According to r²SCAN+rVV10, cubic cadmium fluoride has a ΔE_f of -2.53 eV/atom. Experiment gives it a formation enthalpy of -700.4 kJ/mol (298 K, fluorine bomb calorimetry).
At the r²SCAN+rVV10 level, MgRuSb (F4̄3m) shows a ΔE_f of -0.14 eV/atom.
According to r²SCAN+rVV10, NbCu (P4/nmm) has a ΔE_f of 0.16 eV/atom.
At the r²SCAN+rVV10 level, NaGeSbTe₃ (P3m1) shows a ΔE_f of -0.36 eV/atom.
According to r²SCAN+U, Cu₁₁Mn₁₃O₃₂ (R32) has a ΔE_f of -1.50 eV/atom.
According to DFT-r2SCAN, body-centered cubic niobium (spin polarisation off) has a ΔE_f of 0.00 eV/atom.
At the r²SCAN+rVV10 level, BiGe4Te5 (Immm) shows a ΔE_f of 0.00 eV/atom.
According to DFT-r2SCAN, 1H-CaAlSi (P-6m2) (no spin) has a ΔE_f of -0.45 eV/atom.
According to DFT-r2SCAN, Y2Si3O9 (P63/mcm) has a ΔE_f of -3.36 eV/atom.
At the DFT-PBEsol level, Ti₃SnN₂ (P6₃/mmc) shows a ΔE_f of -1.43 eV/atom.
According to HSEsol, MgSnAsP (I212121) has a ΔE_f of -0.37 eV/atom.
According to DFT-HSE06, Ag₂HgSnSeS₃ (Pc) has a ΔE_f of -0.33 eV/atom.
At the DFT-HSE06 level, Ba₄HfTi₃O₁₂ (R3m) (spin polarisation off) shows a ΔE_f of -3.28 eV/atom.
At the r²SCAN+rVV10 level, K₂Dy₄Cu₄S₉ (C2/m) shows a ΔE_f of -1.68 eV/atom.
According to DFT-r2SCAN, Ti3Co4Cu (P4/mmm) has a ΔE_f of -0.27 eV/atom.
According to r²SCAN+rVV10, ZnV₂O₆ (zinc metavanadate) (Pbcn) has a ΔE_f of -2.38 eV/atom.